Simulation summary

| compound | symmetry | system | method | average nearest-neighbour interatomic distance [Å] | film thickness measured between the outermost atomic centers [Å] | min. internuclear distance [Å] |
|---|---|---|---|---|---|---|
| hcp Y | P63/mmc | (0001) surface, 8.4 Å film | GGA-PBEsol | 3.430 | 5.464 | 3.430 |